Relaxed structures from a DFT study of N on P's site next to interstitial H in InP (F-43m)

They can include metastable forms, forms that only their symmetry keeps from distorting, and reference structures, such as a clean host or a free molecule. Many lattices were held, and may come from another functional. Learned potentials proposed many of the starting structures, and made any amorphous part.

A supercell with the defect (1 H, 108 In, 1 N and 107 P atoms, net moment 1 μB), relaxed in HSE06:
217
Lattice="0 0 17.7201 0 17.7203 0 -17.7203 0 0" pbc="T T T"
In -2.938 2.937 0.004
In -8.853 2.952 0.002
In -5.903 5.9 0.001
In -14.769 8.867 0.002
In -8.856 8.864 0
In -2.952 8.861 0.004
In -11.821 11.817 0.001
In -5.909 11.811 0.004
In -0.003 11.824 0.002
In -14.783 14.782 0.003
In -8.86 14.769 0.004
In -5.897 17.717 0.003
In -2.915 14.806 0.213
H -1.217 16.506 1.218
P -4.355 1.396 1.487
P -16.187 1.533 1.458
P -10.335 1.476 1.476
P -7.356 4.403 1.484
P -1.471 4.43 1.471
P -13.263 4.458 1.478
P -16.245 7.386 1.476
P -10.327 7.393 1.484
P -4.43 7.38 1.477
P -7.384 10.336 1.483
P -1.482 10.342 1.481
P -13.317 10.364 1.484
P -10.341 13.291 1.477
P -4.457 13.264 1.521
P -16.324 13.365 1.486
P -13.291 16.249 1.471
P -7.379 16.238 1.482
N -1.813 15.908 1.814
In -5.858 2.903 2.94
In -0.004 2.938 2.937
In -8.853 5.89 2.949
In -11.83 8.867 2.949
In -14.817 11.862 2.94
In -0.212 14.806 2.915
In -2.916 17.507 2.915
In -14.783 17.716 2.938
In -11.818 2.948 2.951
In -14.773 5.903 2.951
In -2.951 5.903 2.95
In -5.915 8.846 2.954
In -0.005 8.861 2.952
In -8.875 11.805 2.955
In -2.98 11.777 2.98
In -5.945 14.739 2.98
In -11.818 14.77 2.95
In -8.86 17.716 2.952
P -1.486 1.396 4.354
P -13.302 1.468 4.422
P -7.374 1.469 4.422
P -16.253 4.418 4.422
P -10.338 4.423 4.426
P -4.42 4.414 4.42
P -13.298 7.383 4.426
P -7.388 7.37 4.433
P -1.477 7.38 4.429
P -16.251 10.346 4.422
P -10.351 10.332 4.433
P -13.306 13.3 4.42
P -16.324 16.234 4.356
P -10.34 16.243 4.429
P -4.452 10.308 4.451
P -7.412 13.268 4.452
P -1.521 13.263 4.457
P -4.458 16.198 4.457
In -11.82 -0.001 5.903
In -14.771 2.95 5.901
In -8.854 2.949 5.898
In -2.939 2.903 5.857
In -11.814 5.906 5.899
In -5.902 5.892 5.902
In -0.002 5.9 5.902
In -2.955 8.846 5.915
In -14.772 8.866 5.898
In -8.866 8.854 5.905
In -11.828 11.818 5.902
In -5.919 11.801 5.918
In -0.003 11.811 5.909
In -2.98 14.739 5.944
In -14.817 14.78 5.858
In -8.874 14.766 5.915
In -5.909 17.717 5.909
In -0.003 17.718 5.897
P -16.249 1.471 7.376
P -10.334 1.473 7.374
P -4.422 1.47 7.374
P -13.291 4.429 7.374
P -7.381 4.423 7.381
P -1.484 4.403 7.356
P -16.248 7.386 7.374
P -10.341 7.379 7.383
P -4.433 7.37 7.387
P -13.298 10.339 7.381
P -7.394 10.326 7.394
P -1.484 10.336 7.384
P -16.25 13.298 7.374
P -10.351 13.287 7.387
P -4.452 13.268 7.412
P -13.317 16.236 7.356
P -7.385 16.237 7.384
P -1.482 16.239 7.379
In -11.808 2.955 8.85
In -14.765 5.912 8.85
In -8.856 0 8.856
In -5.898 2.949 8.854
In -0.003 2.952 8.853
In -8.857 5.905 8.857
In -2.949 5.89 8.853
In -11.815 8.863 8.857
In -5.905 8.854 8.866
In 0 8.864 8.856
In -14.771 11.822 8.854
In -8.866 11.815 8.865
In -2.955 11.805 8.874
In -11.83 14.771 8.853
In -5.915 14.766 8.874
In -0.005 14.768 8.86
In -14.768 17.718 8.853
In -2.952 17.716 8.86
P -13.284 1.477 10.323
P -7.375 1.473 10.334
P -1.476 1.476 10.334
P -16.244 4.437 10.323
P -10.333 4.429 10.332
P -4.427 4.423 10.337
P -13.291 7.387 10.332
P -7.383 7.379 10.341
P -1.484 7.394 10.326
P -16.248 10.345 10.334
P -10.341 10.337 10.341
P -13.298 13.293 10.337
P -1.477 13.291 10.34
P -16.244 16.244 10.334
P -10.327 16.236 10.327
P -4.43 16.243 10.34
P -4.433 10.332 10.35
P -7.388 13.287 10.35
In -17.716 0.005 11.81
In -11.794 0.005 11.794
In -5.903 -0.001 11.82
In -2.951 2.948 11.817
In -14.756 2.964 11.794
In -8.85 2.955 11.808
In -17.715 5.927 11.793
In -11.808 5.912 11.808
In -5.899 5.906 11.814
In -14.765 8.87 11.808
In -8.857 8.863 11.815
In -2.949 8.867 11.83
In -11.814 11.82 11.814
In -5.902 11.818 11.828
In -0.001 11.817 11.82
In -14.772 14.769 11.817
In -8.853 14.771 11.829
In -2.951 14.77 11.817
P -16.229 1.491 13.269
P -10.323 1.477 13.283
P -4.422 1.467 13.301
P -13.283 4.437 13.283
P -7.374 4.429 13.291
P -1.478 4.458 13.262
P -16.244 7.397 13.284
P -10.333 7.387 13.291
P -4.427 7.383 13.298
P -13.291 10.346 13.291
P -7.381 10.339 13.298
P -1.484 10.364 13.317
P -16.252 13.298 13.301
P -10.338 13.293 13.297
P -4.421 13.3 13.306
P -13.262 16.242 13.262
P -7.357 16.236 13.316
P -1.471 16.249 13.289
In -14.72 0.022 14.72
In -17.699 3.001 14.719
In -5.902 2.95 14.77
In -11.793 2.965 14.755
In -14.756 5.926 14.756
In -8.85 5.912 14.765
In -2.951 5.903 14.772
In -11.808 8.87 14.765
In -5.898 8.866 14.771
In -0.003 8.867 14.768
In -14.771 11.819 14.77
In -8.854 11.822 14.771
In -2.939 11.863 14.817
In -11.817 14.769 14.772
In -5.858 14.78 14.816
In -0.004 14.782 14.781
In -8.853 17.718 14.768
In -2.938 17.716 14.782
P -13.269 1.491 16.229
P -7.376 1.471 16.249
P -1.458 1.533 16.186
P -10.323 4.437 16.244
P -16.229 4.45 16.229
P -13.284 7.397 16.244
P -7.374 7.386 16.248
P -1.476 7.386 16.244
P -16.249 10.344 16.248
P -10.334 10.345 16.248
P -10.335 16.244 16.244
P -16.187 16.262 16.186
P -4.422 4.418 16.253
P -4.422 10.346 16.25
P -13.302 13.298 16.252
P -7.374 13.298 16.25
P -1.486 13.366 16.323
P -4.355 16.234 16.323
In -17.599 0.12 17.599
In -11.811 0.005 17.715
In -14.72 3 17.698
In -17.716 5.909 17.715
In -11.794 5.926 17.715
